{"compound": "amorphous Si3N4 with 4.3 F and 4.3 NH per nm²", "system": "O atom (in O2; bonded to O, and to Si of the surface) of reacted O3 (split into O (on N) and O2 (on Si)), coverage 0.86 per nm²", "method": "r²SCAN+rVV10", "remark": "one small patch, and a learned potential made the glass; the surface is metastable, as it has a lower form; other products may be lower", "r(O-O) [Å]": 1.38, "adsorbate–surface O–Si bond length [Å]": 1.67, "Δz above the uppermost heavy atom of the adsorbate-free surface [Å]": -0.1}